Computed values

interstitial N2 in amorphous Ga-Zn-O (Ga:Zn = 5:1), Fermi level at the conduction band minimum, against N2 gas | HSE06 (relaxed in HSE06) (remark: a learned potential made the glass; not checked against measurements; without dispersion) | standard deviation of the formation energy across sites adjacent to voids in charge state 0: 0.35 eV
interstitial O2 in amorphous InGaZnO_x (In:Ga:Zn = 1:4:1), Fermi level at the conduction band minimum, against O2 gas | hybrid DFT (HSE06) (remark: a learned potential made the glass; not checked against measurements, and a related check on crystals missed; without dispersion) | standard deviation of the formation energy across sites adjacent to voids in charge state 0: 0.40 eV | standard deviation of the formation energy across sites adjacent to voids in charge state -1: 0.35 eV | standard deviation of the formation energy across sites adjacent to voids in charge state -2: 0.21 eV